Task: estimate the MACE-MPA-0 (machine-learned potential) result for Zr2WMoAl12 in Pmmm, no. 47.
Answer: bulk modulus B0 136 GPa

Q: What does PBEsol give for Zn substituting for Al in a sheet of AlBP2 (site fraction 1/8)?
A: The unit-cell parameter a is 3.428 Å, the b-axis lattice constant is 6.375 Å, the thickness between the outermost atoms is 0.000 Å, the average distance from the dopant site to its 3 nearest neighbors is 2.214 Å and the relative change in area per atom is -0.791 %.

Q: What does PET-OMAD-S (machine-learned potential) give for the (010) surface of TiNbMo2 in Imm2 (8.8 Å film)?
A: The surface energy is 2.49 J/m2.

Task: estimate the PET-OMAD-S (machine-learned potential) result for HfZr5N6 in C2/m.
Answer: bulk modulus B0 245 GPa

Q: What does PBEsol+D3(BJ) give for a two-dimensional crystal of CaCdCl4 in C2/m, no. 12 (2 ML)?
A: The IP is 8.01 eV.

Task: estimate the PBE+D3(BJ) result for a sheet of HfPtS2Te2 in Pm (2 layers).
Answer: N(E) within ~0.2 eV of EF 0.247 states/eV per atom

Task: estimate the HSE06@PBE result for the (010) facet of baddeleyite (zirconia) (7.8 Å slab).
Answer: CBM depth below vacuum 1.32 eV
As measured, ZrO2 (phase not stated) has an electron affinity of 2.5 eV.

Task: estimate the PBEsol result for the (11-20) facet of ordered In0.8Ga0.2P in R3m, no. 160 (8.2 Å slab).
Answer: IP 5.28 eV

Task: estimate the PBEsol result for the (110) facet of ordered Hf0.5Zr0.5N in P4/mmm, no. 123 (4.5 Å slab).
Answer: mean nearest-neighbour distance 2.196 Å, film thickness t from the outermost nuclear positions 2.348 Å and minimum nearest-neighbour distance 2.156 Å

Q: What does PBEsol give for the (010) facet of TiPtSi2 in Pmn2_1, no. 31 (11.3 Å slab)?
A: The N(E) within ~0.2 eV of EF is 0.761 states/eV per atom.

Task: estimate the PBE+D3 result for ordered ZnS0.5Se0.5 in C2, no. 5.
Answer: cell volume per atom 21.2 Å³ per atom

Q: What does PBE give for neutral antisite C on the N sublattice (site 2 of 2) in Hf4CN3 in Cmmm, no. 65 (32-atom host supercell)?
A: The average nearest-neighbor outward relaxation at the defect site is -0.021 Å and the largest host-atom relaxation distance is 0.028 Å.